Within PBEsol, rhombohedral Li3PdGa (space group R3m) is found to have a density of 4.57 g/cm³ and a N(EF) of 0.36 per eV per atom.
Measurements on CsH (Fm-3m) find a cohesive energy of 1.78 eV per atom. Measurements on CsH (cubic, Fm-3m) find a density of 3.42 g/cm³ (298 K). orthorhombic CsH (cesium hydride) (space group Cmcm) was studied in r²SCAN+rVV10, where its density equals 3.94 g/cm³, its ΔE vs. competing phases equals 16 meV per atom and its cohesion energy equals 1.84 eV atom⁻¹.
Within r2SCAN, hexagonal Ca3Pd2PtP3 (space group P-62m) is found to have a density of 5.76 g/cm³, a ΔE vs. competing phases of 12 meV per atom, a cohesion energy of 4.54 eV atom⁻¹ and a N(EF) of 0.43 per eV per atom.
Within r2SCAN, Ti4CO2N (space group R-3m) is found to have a density of 5.26 g/cm³, a ΔE vs. competing phases of 23 meV per atom, a cohesion energy of 6.75 eV atom⁻¹ and a N(EF) of 0.46 per eV per atom.
In experiments on Ni2B (I4/mcm), the density is 7.9 g/cm³ (298 K). tetragonal Ni2B (dinickel boride) (space group I4/mcm) was studied in r2SCAN, where its density equals 8.32 g/cm³, its ΔE vs. competing phases equals -20 meV per atom, its cohesion energy equals 5.45 eV atom⁻¹ and its N(EF) equals 0.57 per eV per atom.
Within r2SCAN, orthorhombic RbLu2F7 (space group Cmmm) is found to have a density of 5.77 g/cm³, a ΔE vs. competing phases of 13 meV per atom and a cohesion energy of 5.69 eV atom⁻¹.
Within rev-vdW-DF2, tetragonal Ca3Cu2O4Br2 (space group I4/mmm) is found to have a density of 4.47 g/cm³, a ΔE vs. competing phases of -1 meV per atom and a N(EF) of 0.14 per eV per atom.
tetragonal BaMgIn3 (space group I-4m2) was studied in r2SCAN, where its density equals 5.69 g/cm³, its ΔE vs. competing phases equals -16 meV per atom, its cohesion energy equals 2.69 eV atom⁻¹ and its N(EF) equals 0.32 per eV per atom.
Within r2SCAN, hexagonal PdBe4Zn (space group P6_3mc) is found to have a density of 5.93 g/cm³, a ΔE vs. competing phases of 17 meV per atom, a cohesion energy of 3.77 eV atom⁻¹ and a N(EF) of 0.14 per eV per atom.
Within r²SCAN+rVV10, hexagonal KCuS (space group P6_3/mmc) is found to have a density of 3.54 g/cm³, a ΔE vs. competing phases of 14 meV per atom and a cohesion energy of 3.55 eV atom⁻¹.
trigonal BaMg2NiH8 (space group P-3m1) was studied in PBEsol, where its density equals 3.51 g/cm³ and its N(EF) equals 0.11 per eV per atom.
In the lab, CuAl2 (I4/mcm) shows a density of 4.34 g/cm³ (θ, tetragonal). khatyrkite (copper dialuminide) was studied in PBE, where its density equals 4.36 g/cm³, its ΔE vs. competing phases equals 23 meV per atom, its cohesion energy equals 3.63 eV atom⁻¹ and its N(EF) equals 0.35 per eV per atom.